At the HSE06@PBE level, a 2D form of ordered W0.5Mo0.5S2 shows an electron affinity of 3.74 eV.
At the PBEsol level, ordered Sn0.5Ge0.25Si0.25 (P3m1) (remark: without LO-TO splitting) shows a highest zone-center phonon of 336 cm-1.
At the HSE06@PBE level, ordered In0.25Al0.75Sb (Pmm2) (under biaxial strain of -1.5% in the (100) plane) shows a computed smallest direct gap of 1.464 eV.
At the RPBE level, Al6AsP2Sb3 (Pmm2) shows a hole mass (harmonic mean over directions) of 0.254 m_e.
According to Stillinger-Weber (force field), ordered CdS0.5Se0.5 (P3m1) has a volume of 26.2 Å³/atom.
According to SevenNet-0 (machine-learned potential), the Fe-Pt-Ni compound FePtNi2 (P2/m) has a bulk modulus of 173 GPa.
At the GFN1-xTB (tight binding) level, GeSi2 (P-3m1) (under biaxial strain of -2% in the (0001) plane) (remark: doubtful: the gap is so narrow that the bands may be inverted) shows a hole mass (harmonic mean over directions) of 0.240 m_e.
According to r2SCAN, the lead cadmium selenide PbCdSe2 (R-3m) has a hole mass (harmonic mean over directions) of 0.519 m_e.